DFT results

HSE06 run on ZnC4H2O4·2H2O (Cc) finished: calculated band gap = 4.99 eV